## rock-salt SnTe (Fm-3m), (110) surface, 4.5 Å film
r2SCAN results
mean nearest-neighbor separation: 2.956 Å
film thickness t from the outermost nuclear positions: 2.024 Å
minimum interatomic distance: 2.956 Å

## Ta$_{2}$O$_{5}$(010) (Pmmn, no. 59), 6.5 Å slab
r2SCAN results
mean nearest-neighbor separation: 1.928 Å
film thickness t from the outermost nuclear positions: 4.537 Å
minimum interatomic distance: 1.881 Å

## bronze-phase TiO$_{2}$(100), 5.8 Å slab
PBEsol results
mean nearest-neighbor separation: 1.836 Å
film thickness t from the outermost nuclear positions: 4.080 Å
minimum interatomic distance: 1.784 Å

## NiPd, thin film exposing the (100) face, around 13 Å thick, {111} surface in the parent cubic setting, substitutional Pt on the outermost Pd sites
PBEsol results
mean nearest-neighbor separation: 2.516 Å
thickness d from the bottommost to the topmost atom: 10.75 Å
nearest-neighbor distance between a substituted site and the rest of the film: 2.553 Å